- gas-phase reaction [Ca(OEt)2]2 → 2 Ca(OEt)2: a collision-limit estimate on ωB97M-V//PBE0-D3(BJ) (remark: not checked against measurements) log10 k_∞ (s⁻¹), upper bound, 200 °C -5.6, log10 k_∞ (s⁻¹), upper bound, 300 °C -0.9, log10 k_∞ (s⁻¹), upper bound, 400 °C 2.4
- the gas-phase reaction WEtCl5 → WCl5 + Et: a collision-limit estimate on ωB97M-V//PBE0-D3(BJ) (remark: not checked against measurements; spin-orbit coupling is treated only roughly) log10 k_∞ (s⁻¹), upper bound, 200 °C 11.0, log10 k_∞ (s⁻¹), upper bound, 300 °C 12.4
- gas-phase reaction Ta(NtBu)(OEt)3 → Ta(NtBu)(OEt)2 + OEt: a collision-limit estimate on ωB97M-V//PBE0-D3(BJ) (remark: not checked against measurements) log10 k_∞ (s⁻¹), upper bound, 200 °C -30.1, log10 k_∞ (s⁻¹), upper bound, 300 °C -21.1, log10 k_∞ (s⁻¹), upper bound, 400 °C -14.8
- gas-phase reaction InCpCl2 → InCpCl + Cl: a collision-limit estimate on r2SCAN-D4//PBE0-D3(BJ) (remark: not checked against measurements) log10 k_∞ (s⁻¹), upper bound, 200 °C -21.6, log10 k_∞ (s⁻¹), upper bound, 300 °C -14.8, log10 k_∞ (s⁻¹), upper bound, 400 °C -10.1
- gas-phase reaction TiF4(NH2Me) → TiF4 + MeNH2: a collision-limit estimate on ωB97M-V//PBE0-D3(BJ) (remark: not checked against measurements) log10 k_∞ (s⁻¹), upper bound, 200 °C 8.1, log10 k_∞ (s⁻¹), upper bound, 300 °C 9.8, log10 k_∞ (s⁻¹), upper bound, 400 °C 10.9
- gas-phase reaction Ti(NMe2)3(O2CH) → Ti(NMe2)3 + O2CH: a collision-limit estimate on PBE0-D3(BJ) (remark: not checked against measurements) log10 k_∞ (s⁻¹), upper bound, 200 °C -31.1, log10 k_∞ (s⁻¹), upper bound, 300 °C -22.3, log10 k_∞ (s⁻¹), upper bound, 400 °C -16.1
- gas-phase reaction Mo(nPr)Cl5 → MoCl5 + nPr: a collision-limit estimate on CCSD(T)//PBE0-D3(BJ) (remark: not checked against measurements) log10 k_∞ (s⁻¹), upper bound, 200 °C 10.6, log10 k_∞ (s⁻¹), upper bound, 300 °C 12.3
- gas-phase reaction BF3(OMe2) → BF3 + Me2O: a collision-limit estimate on CCSD(T)//PBE0-D3(BJ) (remark: not checked against measurements) log10 k_∞ (s⁻¹), upper bound, 200 °C 11.3, log10 k_∞ (s⁻¹), upper bound, 300 °C 12.4
- the gas-phase reaction [La(NHtBu)3]2 → 2 La(NHtBu)3: a collision-limit estimate on r2SCAN-D4//PBE0-D3(BJ) (remark: not checked against measurements) log10 k_∞ (s⁻¹), upper bound, 200 °C -2.2, log10 k_∞ (s⁻¹), upper bound, 300 °C 1.7, log10 k_∞ (s⁻¹), upper bound, 400 °C 4.4
- gas-phase reaction [Cu(NEt2)]2 → 2 Cu(NEt2): a collision-limit estimate on CCSD(T)//PBE0-D3(BJ) (remark: not checked against measurements) log10 k_∞ (s⁻¹), upper bound, 200 °C -10.5, log10 k_∞ (s⁻¹), upper bound, 300 °C -5.2, log10 k_∞ (s⁻¹), upper bound, 400 °C -1.5
- gas-phase reaction Ru(CO)4(OH2) → Ru(CO)3(OH2) + CO: a collision-limit estimate on ωB97M(2)//PBE0-D3(BJ) (remark: not checked against measurements) log10 k_∞ (s⁻¹), upper bound, 200 °C 6.3, log10 k_∞ (s⁻¹), upper bound, 300 °C 8.3, log10 k_∞ (s⁻¹), upper bound, 400 °C 9.7
- the gas-phase reaction AsH2(NEtMe) → AsH2 + NEtMe: a collision-limit estimate on CCSD(T)//PBE0-D3(BJ) (remark: not checked against measurements) log10 k_∞ (s⁻¹), upper bound, 200 °C -5.7, log10 k_∞ (s⁻¹), upper bound, 300 °C -1.4, log10 k_∞ (s⁻¹), upper bound, 400 °C 1.6
- the gas-phase reaction BEt → B + Et: a collision-limit estimate on ωB97M(2)//PBE0-D3(BJ) (remark: not checked against measurements) log10 k_∞ (s⁻¹), upper bound, 200 °C -23.7, log10 k_∞ (s⁻¹), upper bound, 300 °C -16.6, log10 k_∞ (s⁻¹), upper bound, 400 °C -11.6
- gas-phase reaction Cr(CO)5(py) → Cr(CO)4(py) + CO, py: pyridine: a collision-limit estimate on PBE0-D3(BJ) (remark: not checked against measurements) log10 k_∞ (s⁻¹), upper bound, 200 °C 1.2, log10 k_∞ (s⁻¹), upper bound, 300 °C 4.3, log10 k_∞ (s⁻¹), upper bound, 400 °C 6.5
- gas-phase reaction Ti(OMe)3(OiPr) → Ti(OMe)3 + OiPr: a collision-limit estimate on PBE0-D3(BJ) (remark: not checked against measurements) log10 k_∞ (s⁻¹), upper bound, 200 °C -21.2, log10 k_∞ (s⁻¹), upper bound, 300 °C -13.8, log10 k_∞ (s⁻¹), upper bound, 400 °C -8.5
- gas-phase reaction WCl5(NHMe2) → WCl5 + HNMe2: a collision-limit estimate on ωB97M(2)//PBE0-D3(BJ) (remark: not checked against measurements; spin-orbit coupling is treated only roughly) log10 k_∞ (s⁻¹), upper bound, 200 °C 3.7, log10 k_∞ (s⁻¹), upper bound, 300 °C 6.3, log10 k_∞ (s⁻¹), upper bound, 400 °C 8.0